First-principles data

RbCl [R3m], Ba substituting for Rb (site 1 of 2), 1 in 14 by HSE06 → computed maximum bandgap in the neighbourhood of the Fermi energy 5.647 eV, maximum local spin moment 0.010 Bohr magnetons [expt.: undoped RbCl (NaCl type, Fm-3m): band gap 8.2 eV]
ZrS2 [C2/m], neutral Zr monovacancy (V_{Zr}) (site 1 of 2), sulfur-rich, 36 atoms/cell by HSE06 (remark: doubtful: it includes the strain energy of another functional's geometry) → defect formation energy 3.07 eV
CdZnO2 [I-42d], neutral Cd vacancy, 32-atom cell by HSE06 (remark: doubtful) → computed maximum bandgap in the neighbourhood of the Fermi energy 1.059 eV
NaGeCl3 [R3c], neutral Ge vacancy, 30-atom cell by r²SCAN50 → computed energy separation between the highest filled and lowest empty states 5.099 eV
CoPt2Cu [P4/mmm] by PET-OMat-S (machine-learned potential) → formation energy from the elements -0.13 eV per atom
Ba2Bi2O2Te3 [C2/m] by r²SCAN → mean atomic volume 30.8 A^3/atom
ordered ScTe0.5Se0.5 [R3m], I-on-Te substitution (I_{Te}), I doping level: 25% by r²SCAN+SOC → density of electronic states g(E) within roughly 0.4 eV on either side of the Fermi level 0.592 states/eV per atom
Y3Cu2Ga7 [C2/m], neutral Cu vacancy, 36-atom cell by PBEsol (remark: doubtful: it relaxed to a cell whose proportions differ from the given one's by over 8%) → density of electronic states g(E) within roughly 0.4 eV on either side of the Fermi level 0.368 states/eV per atom
BaAg2SiSe2Te2 [Fmm2] by HSE06 → computed maximum bandgap in the neighbourhood of the Fermi energy 1.270 eV, computed energy separation between the highest filled and lowest empty states 1.270 eV
Cu2ZrSSeTe [C2/m] by HSE06 → formation energy from the elements -0.90 eV per atom
Nb4InGaB2 [P-6m2] by PBEsol → density of electronic states g(E) within roughly 0.4 eV on either side of the Fermi level 0.328 states/eV per atom
L10 FeNi [P4/mmm], (110) surface, 7.0 Å film by PBEsol → magnetic moment 1.67 μ_B/atom
Ir4Rh [C2/m], Pt substituting for Rh, 1 in 6 by r²SCAN → density of electronic states g(E) within roughly 0.4 eV on either side of the Fermi level 0.975 states/eV per atom
(101)-oriented Hf3Zn2 surface [P4/mmm], 9.5 Å thick by r²SCAN → γ_surf 2.04 J/m²
(101)-oriented Nb3B2 surface [P4/mbm], 4.3 Å thick by PBEsol → work function φ 3.82 eV [expt.: Nb3B2 (P4/mbm): work function 3.37 eV (298 K)]
Ca6As3O2 [Fmmm], Ge-on-As substitution (Ge_{As}) (8-fold site), 1/9 substitution by HSE06 (remark: doubtful: it includes the strain energy of another functional's geometry) → energy of substitution 2.44 eV